Computed values

Formula	Case	Method	Remark	Al 2p3/2 CLS relative to the substrate component [eV]
bare α-Al2O3(0001)	surface Al atom (bonded to 3 O, and to N of the adsorbate; 0.5 Å above the adsorbate-free surface's top heavy atom) beside the adsorbed product of the step Hf(NEtMe)4 → Hf(NEtMe)3* + NEtMe*, coverage 0.73 per nm²	PBEsol ΔSCF on r2SCAN+rVV10 geometries	its lab check passed, but had no case like this; the product may have lower forms	-1.45